Calculated properties

Within DFT-LDA, Ru5Ir (Cmmm) is found to have a computed band gap E_g of 0.00 eV.
Bi4SSc5 (I4/mmm) was studied in GGA-PBEsol, where its elastic tensor component C33 equals 154.3 GPa, its elastic tensor component C44 equals 24.39 GPa, its Poisson's ratio from the Hill-averaged bulk and shear moduli equals 0.275, its aggregate compressional wave velocity V_P equals 3.936 km s⁻¹, its shear sound speed (polycrystalline) equals 2.192 km s⁻¹ and its Debye temperature derived from elastic moduli equals 250.4 K.
Within HSE06 hybrid DFT, Fe3Ni6PdPt2 (Pmm2) is found to have a volume of 12.7 A^3/atom.
Cr3Si-type Nb3Sb was studied in r2SCAN meta-GGA, where its near-Fermi-level density of states (DOS, window half-width ≈ 0.2 eV) equals 0.496 states/eV per atom.